DFT results

BaCN2 (C2/m) by BEEF-vdW -> V/N 21.0 Å^3/atom